With r2SCAN meta-GGA, we obtain for cubic AsCrFeMn (F4̄3m) a mean atoms-in-molecules (AIM) basin volume for Cr of 10.9 Å^3, a mean atoms-in-molecules (AIM) basin volume for Mn of 11.3 Å^3, a mean atoms-in-molecules (AIM) basin volume for Fe of 11.8 Å^3 and a mean atoms-in-molecules (AIM) basin volume for As of 16.9 Å^3.
Calculations on monoclinic NiPt₃Y₄ (Pm) with r2SCAN meta-GGA yield a mean atoms-in-molecules (AIM) basin volume for Y of 15.6 Å^3, a mean atoms-in-molecules (AIM) basin volume for Ni of 22.8 Å^3 and a mean atoms-in-molecules (AIM) basin volume for Pt of 29.3 Å^3.
Calculations on tetragonal Ga₂NiPd₄Zn (P4/mmm) with r2SCAN meta-GGA yield a mean atoms-in-molecules (AIM) basin volume for Ni of 11.3 Å^3, a mean atoms-in-molecules (AIM) basin volume for Pd of 16.2 Å^3, a mean atoms-in-molecules (AIM) basin volume for Zn of 10.8 Å^3 and a mean atoms-in-molecules (AIM) basin volume for Ga of 11.7 Å^3.
Calculations on tetragonal MnTaZr₂ (P4mm) with r2SCAN meta-GGA yield a mean atoms-in-molecules (AIM) basin volume for Zr of 18.6 Å^3, a mean atoms-in-molecules (AIM) basin volume for Ta of 19.6 Å^3 and a mean atoms-in-molecules (AIM) basin volume for Mn of 16.6 Å^3.
Calculations on triclinic C₂₆H₂₉HgNO₃ (P1) with r2SCAN+rVV10 yield a mean atoms-in-molecules (AIM) basin volume for N of 10.3 Å^3, a mean atoms-in-molecules (AIM) basin volume for H of 6.6 Å^3, a mean atoms-in-molecules (AIM) basin volume for Hg of 26.7 Å^3, a mean atoms-in-molecules (AIM) basin volume for C of 9.8 Å^3 and a mean atoms-in-molecules (AIM) basin volume for O of 14.1 Å^3.
Calculations on YbTe3O8 (P-1) with r2SCAN meta-GGA yield a mean atoms-in-molecules (AIM) basin volume for Yb of 13.3 Å^3, a mean atoms-in-molecules (AIM) basin volume for Te of 13.9 Å^3 and a mean atoms-in-molecules (AIM) basin volume for O of 13.3 Å^3.
Calculations on monoclinic AtCa₂Cl₃ (C2/m) with r2SCAN+rVV10 yield a mean atoms-in-molecules (AIM) basin volume for Ca of 13.7 Å^3, a mean atoms-in-molecules (AIM) basin volume for At of 54.7 Å^3 and a mean atoms-in-molecules (AIM) basin volume for Cl of 35.7 Å^3.
With r2SCAN meta-GGA, we obtain for Ca2PtGe (Amm2) a mean atoms-in-molecules (AIM) basin volume for Ca of 15.3 Å^3, a mean atoms-in-molecules (AIM) basin volume for Pt of 37.0 Å^3 and a mean atoms-in-molecules (AIM) basin volume for Ge of 31.8 Å^3.